BeCdSe₂ in I4̄2d, No. 122
functional: DFT (PBEsol)
formation energy per atom: -0.7 eV atom⁻¹

Mg₆NiO₈ in Fm3̄m, No. 225
functional: DFT (PBEsol)
formation energy per atom: -2.4 eV atom⁻¹

NbPdZr₂ in P4/mmm, No. 123
functional: r2SCAN+SOC
remark: doubtful: it includes the strain energy of another functional's geometry
formation energy per atom: -0.3 eV atom⁻¹

Mg4Pb4Te3SSe4 in P1
functional: LAK
remark: doubtful: it includes the strain energy of another functional's geometry
formation energy per atom: -0.8 eV atom⁻¹

NbS₄Te₂W₂ in Cm, No. 8
functional: r2SCAN+rVV10
formation energy per atom: -0.8 eV atom⁻¹

W2Mo3S6Se4 in Cm
functional: r2SCAN+D3(BJ)
formation energy per atom: -0.9 eV atom⁻¹

As₅Ga₅InP in Cm, No. 8
functional: DFT (PBEsol)
formation energy per atom: -0.3 eV atom⁻¹

In₄IrSr in Pmma, No. 51
functional: vdW-DF2
formation energy per atom: -0.3 eV atom⁻¹

Ge₅S₂Se₃SnTe in Cm, No. 8
functional: DFT (PBEsol)
formation energy per atom: -0.3 eV atom⁻¹

Ca₂O₄Sn in Pbam, No. 55
functional: PBEsol+D3(BJ)
remark: doubtful: it includes the strain energy of another functional's geometry
formation energy per atom: -2.7 eV atom⁻¹

Mg5CdY8Ag2 in I4/mmm
functional: SG4
remark: doubtful: it includes the strain energy of another functional's geometry
formation energy per atom: -0.2 eV atom⁻¹

AlB3P2As2 in P3m1
functional: DFT (PBEsol)
formation energy per atom: -0.1 eV atom⁻¹

Zr3Se in I-4
functional: PET-OMat-S (machine-learned potential)
formation energy per atom: -0.7 eV atom⁻¹

NbSeTe₅Ti₂ in Cm, No. 8
functional: r2SCAN+SOC
remark: doubtful: it includes the strain energy of another functional's geometry
formation energy per atom: -0.8 eV atom⁻¹

AgBr₅ClCs₂Pb in I4mm, No. 107
functional: DFT (LDA)
formation energy per atom: -1.4 eV atom⁻¹

Co₂MoRh in P3m1, No. 156
functional: DFT (PBEsol)
formation energy per atom: 0.1 eV atom⁻¹

Ni₂Pt₂Rh in C2/m, No. 12
functional: DFT (PBEsol)
formation energy per atom: 0.0 eV atom⁻¹

Cr₂Rh₃ in I4/mmm, No. 139
functional: DFT (r2SCAN)
remark: doubtful: a missing or small moment may come from starting with too little spin, or none
formation energy per atom: 0.0 eV atom⁻¹

Ge₄La₃Pt₂ in C2/m, No. 12
functional: optB88-vdW
formation energy per atom: -1.0 eV atom⁻¹

Ga₂I₆Sn in R3, No. 146
functional: PET-MAD-S 1.6 (machine-learned potential)
remark: doubtful: it includes the strain energy of another functional's geometry
formation energy per atom: -0.7 eV atom⁻¹

Ag3In2Sn2 in C2/m
functional: PET-MAD-S 1.6 (machine-learned potential)
formation energy per atom: 0.1 eV atom⁻¹

BiGaSb₂Se₆ in Cm, No. 8
functional: r2SCAN+rVV10
remark: doubtful: it includes the strain energy of another functional's geometry
formation energy per atom: -0.3 eV atom⁻¹

Ti3Mn3Cr2 in R-3m
functional: DFT (r2SCAN)
formation energy per atom: 0.1 eV atom⁻¹

C₂FeP₂Ru₃Sc₂ in Cm, No. 8
functional: vdW-DF2
remark: doubtful: it includes the strain energy of another functional's geometry
formation energy per atom: -0.5 eV atom⁻¹

Cd₂Mg₆S₃Te₉Zn₄ in Pm, No. 6
functional: MACE-MPA-0 (machine-learned potential)
formation energy per atom: -0.7 eV atom⁻¹

Ta3MnRu2 in P4/mmm
functional: DFT (PBEsol)
formation energy per atom: -0.3 eV atom⁻¹

Al₃Au₂NiSc₂Zr in Amm2, No. 38
functional: DFT (r2SCAN)
formation energy per atom: -0.8 eV atom⁻¹

BiGa₄Sb₃ in P4̄3m, No. 215
functional: hybrid DFT (HSE06)
remark: doubtful: it includes the strain energy of another functional's geometry
formation energy per atom: -0.2 eV atom⁻¹

CaIrP in I4₁md, No. 109
functional: r2SCAN-L
remark: doubtful: it includes the strain energy of another functional's geometry
formation energy per atom: -1.0 eV atom⁻¹

Cr₃HfN₇Ti₃ in I4mm, No. 107
functional: r2SCAN+rVV10
remark: not the ground state
formation energy per atom: -1.5 eV atom⁻¹

Al₄AsInSb₄ in R3m, No. 160
functional: r2SCAN+D3(BJ)-ATM
formation energy per atom: -0.3 eV atom⁻¹

CuGaSn in R3̄m, No. 166
functional: r2SCAN+rVV10
formation energy per atom: 0.0 eV atom⁻¹